Calculated properties

According to G0W0 with the Bethe-Salpeter equation (from r2SCAN), ScGaO3 in P63cm has a theoretical optical gap by G0W0 and the Bethe-Salpeter equation of 5.24 eV, an energy of the lowest direct exciton by G0W0 and the Bethe-Salpeter equation of 5.32 eV and a theoretical binding energy of the exciton that the optical gap counts of 0.28 eV. According to G0W0 with the Wannier-Mott model (from r2SCAN), MgHg3S4 in I-42m (remark: with the binding by the Wannier-Mott model) has a theoretical optical gap by G0W0 and the Bethe-Salpeter equation of 1.43 eV and an energy of the lowest direct exciton by G0W0 and the Bethe-Salpeter equation of 1.43 eV.